1. LiInSiO4 (Pnma): r²SCAN electron DOS effective mass 0.42 m_e, conduction-band effective DOS at 300 K 6.8e+18 cm^-3, energy of the next conduction band above the lowest one 1.46 eV, mh* 3.8 m_e, density-of-states mass md* for holes 8.8 m_e, valence-band effective DOS at 300 K 6.5e+20 cm^-3
2. monoclinic NaAuP2 (sodium gold phosphide) (C2/c, #15): r²SCAN energy above the ground-state hull 0.0 meV per atom, energy of cohesion 3.22 eV/atom, mass per unit volume 5.77 g cm⁻³, formation enthalpy with spin-orbit coupling -0.397 eV/atom
3. CrFeAlB2 (Amm2): r²SCAN absorption cross section per unit volume of a small sphere in water from 400 to 700 nm 12 μm²/μm³, absorption cross section per unit volume of a small sphere in water from 700 to 1350 nm 3.6 μm²/μm³
4. Y6GaTe3Se2 (C2/m): r2SCAN+rVV10 ε2^inter(0.5 eV) 13, ε2^inter(0.75 eV) 5.0, ε2^inter(1 eV) 7.7, ε2^inter(1.25 eV) 8.6, ε2^inter(1.5 eV) 9.4, ε2^inter(2 eV) 6.7
5. triclinic C6H7NS (P-1, #2): r2SCAN+rVV10 electron DOS effective mass 5.7 m_e, conduction-band effective DOS at 300 K 3.4e+20 cm^-3, energy of the next conduction band above the lowest one 0.00 eV, mh* 23 m_e, density-of-states mass md* for holes 10 m_e, valence-band effective DOS at 300 K 8.1e+20 cm^-3
6. triclinic C18H18ClN3O4 (P1, #1): HSE calculated Eg (direct) 4.06 eV, calculated fundamental gap including spin–orbit effects 4.02 eV
7. tetragonal HgAu2F8 (mercury gold fluoride) (P4/mcc, #124): GW (G0W0@r2SCAN) calculated band-gap energy 4.95 eV
8. tetragonal YbNi4As2 (ytterbium nickel arsenide) (P42/mnm, #136): r²SCAN DOS at EF 0.89 per eV per atom
9. orthorhombic Tl2GeF4 (Fmm2, #42): r²SCAN energy offset between the first and second valence bands 1.06 eV
10. cubic Tb4Sb3 (terbium antimonide) (I-43d, #220): r2SCAN+rVV10 avg. Bader charge (Tb) 1.37 e, avg. Bader charge (Sb) -1.83 e
11. orthorhombic intermetallic Ti3Pt3Zn2 (Immm, #71): r²SCAN average Bader volume of Ti 10.0 Å³, average Bader volume of Pt 21.2 Å³, average Bader volume of Zn 12.8 Å³
12. monoclinic Rb2TlPuCl6 (rubidium thallium plutonium chloride) (P21/c, #14): r2SCAN+rVV10 energy offset ΔE to the next same-spin valence band 0.00 eV, absolute energy difference between the majority- and minority-spin VBMs 1.76 eV
13. tetragonal intermetallic Mg5Ag4Al (P4/mmm, #123): r²SCAN ε2^inter(3 eV) 4.6, ε2^inter(5 eV) 2.1
14. monoclinic CaFeGe2O6 (P21/c, #14): r2SCAN+U hole eff. mass (c direction) 15 m_e
15. rhombohedral MnTiS3 (manganese titanium sulfide) (R-3, #148): r²SCAN energy above the ground-state hull 37 meV per atom, energy of cohesion 4.66 eV/atom, mass per unit volume 3.57 g cm⁻³
16. monoclinic Mg3Rh4B2 (magnesium rhodium boride) (P2/m, #10): r²SCAN shortest B–B distance 1.91 Å, Rh–B nearest-neighbor distance 2.12 Å, Mg–B nearest-neighbor distance 2.60 Å, Mg–Rh nearest-neighbor distance 2.67 Å
17. monoclinic SrInNbO5 (strontium indium niobium oxide) (C2/c, #15): r²SCAN average Bader volume of Sr 17.8 Å³, average Bader volume of In 14.8 Å³, average Bader volume of Nb 8.9 Å³, average Bader volume of O 15.6 Å³
18. orthorhombic intermetallic Sc2PdAgGa4 (Amm2, #38): r²SCAN DOS at EF 0.28 per eV per atom
19. rhombohedral intermetallic Sc2MgHfRh4 (R-3m, #166): r²SCAN cell volume per atom 16.3 Å3/atom
20. triclinic C20H12Cl4N2O2 (P-1, #2): r2SCAN+rVV10 calculated band-gap energy 3.44 eV
21. monoclinic BaAgMgF6 (barium silver magnesium fluoride) (C2/m, #12): r²SCAN cell volume per atom 14.8 Å3/atom
22. monoclinic Tb4OsCl4 (terbium osmium chloride) (C2/c, #15): r2SCAN+rVV10 terbium 5d occupation number per atom 1.9, barycentre of the filled part of the Tb 5d band referenced to the valence band edge Ev -2.70 eV, osmium 5d occupation number per atom 6.9, barycentre of the filled part of the Os 5d band referenced to the valence band edge Ev -2.42 eV, chlorine 3p occupation number per atom 5.4, barycentre of the filled part of the Cl 3p band referenced to the valence band edge Ev -6.38 eV
23. orthorhombic K2TlCdCl5 (potassium thallium cadmium chloride) (Immm, #71): r2SCAN+rVV10 shifted to the HSE06 gap refractive index along the a axis at 589 nm 1.78, refractive index nb at 589 nm 1.76, real part of the refractive index for E ∥ c at 589 nm 1.74
24. monoclinic intermetallic Y2ScAg6 (C2/m, #12): r²SCAN intensity reflection coefficient at 450 nm 45 %, intensity reflection coefficient at 550 nm 46 %, intensity reflection coefficient at 633 nm 52 %, intensity reflection coefficient at 650 nm 54 %